crystal; space group; system; method; remark; surface energy [J/m2]; lab value
NaBiO2; C2/c; (001) surface, 7.2 Å film; SevenNet-l3i5 (machine-learned potential); -; 0.32; -
HfWO4(010) surface; Cmmm, no. 65; film thickness 7.0 Å; DFT (LDA); doubtful: it includes the strain energy of another functional's geometry; 1.11; -
ordered Hf0.5Ti0.5C(10-10) surface; R-3m, no. 166; film thickness 3.7 Å; DFT (r2SCAN); doubtful: it includes the strain energy of another functional's geometry; 3.04; -
HfTa2C3(001) surface; Cmcm, no. 63; film thickness 6.7 Å; PET-OMat-S (machine-learned potential); -; 1.38; -
ordered Cd0.5Hg0.5Te(11-20) surface; P3m1, no. 156; film thickness 9.2 Å; LAK; doubtful: it includes the strain energy of another functional's geometry; 0.18; -
RuCoGeSi(100) surface; P21, no. 4; film thickness 9.2 Å; DFT-PBEsol; -; 2.20; -
Li2CrO3(010) surface; Cc, no. 9; film thickness 12.7 Å; PET-OMat-S (machine-learned potential); -; 0.81; -
PdAs2; Pa-3; (001) surface, 6.1 Å film; DFT-PBE; -; 0.66; -
CoAuIn2Al2(11-20) surface; R-3m, no. 166; film thickness 4.2 Å; DFT-PBEsol; doubtful: it includes the strain energy of another functional's geometry; 1.10; -
CoNi; Fd-3m; (001) surface, 6.9 Å film; DFT-PBEsol; -; 2.81; -
ZrTi5N6; C2/m; (100) surface, 19.2 Å film; DFT-PBEsol; -; 1.75; -
MoAs2(100) surface; C2/m, no. 12; film thickness 15.8 Å; PET-OMAD-S (machine-learned potential); -; 1.28; -
In2AlP3(100) surface; I-4m2, no. 119; film thickness 4.1 Å; PW91; doubtful: it includes the strain energy of another functional's geometry; 0.59; -
Ta5NbN6; P-62m; (10-10) surface, 4.5 Å film; rev-vdW-DF2; doubtful: it includes the strain energy of another functional's geometry; 3.67; -
3C-GaP(110) surface; -; film thickness 3.8 Å; PET-OMAD-S (machine-learned potential); -; 0.73; surface energy 1.9 J/m² (zinc-blende, (110) face)
BaZrO3; I4/mcm; (100) surface, 6.0 Å film; DFT-PBE; -; 0.86; -
ZrPtGe2(010) surface; Pmn21, no. 31; film thickness 6.2 Å; PET-MAD-S 1.6 (machine-learned potential); -; 1.20; -
CaYAgGe(100) surface; C2/m, no. 12; film thickness 11.0 Å; rev-vdW-DF2; doubtful: it includes the strain energy of another functional's geometry; 0.79; -
B2 PdCu(110) surface; Pm-3m, no. 221; film thickness 18.8 Å; DFT-PBE; doubtful: it includes the strain energy of another functional's geometry; 1.53; -
TiNbGe4(110) surface; F222, no. 22; film thickness 8.6 Å; PET-OMAD-S (machine-learned potential); -; 1.97; -
NiAs2; Fm-3m; (111) surface, 10.0 Å film; DFT-PBEsol; -; 0.73; -
MgFeF4(100) surface; Cmmm, no. 65; film thickness 10.0 Å; PET-OMat-S (machine-learned potential); -; 0.58; -
TiWGa6(010) surface; C2/m, no. 12; film thickness 3.8 Å; PET-MAD-S 1.6 (machine-learned potential); -; 1.53; -
CoAgAl2; P4/mmm; (110) surface, 4.0 Å film; DFT (LDA); doubtful: it includes the strain energy of another functional's geometry; 1.79; -